Calculated properties

| Formula | Theory | Remark | Transition-state energy relative to the adsorbed reactant [eV] |
|---|---|---|---|
| the reaction NH* → H* + N* on Mo(111) | rev-vdW-DF2 | this method missed its lab check | 0.77 |
| reaction Ru(EtCp)* → Ru* + (EtCp)* on Ru(10-11) | rev-vdW-DF2 | this method missed its lab check; an earlier saddle may be higher; only an estimate, as no saddle converged | 1.19 |
| bond scission of adsorbed CHCHCHCHCHCHO that gives CHCHCHCHCHCO* and H* on rhodium (111) | RPBE//rev-vdW-DF2 | - | 0.45 |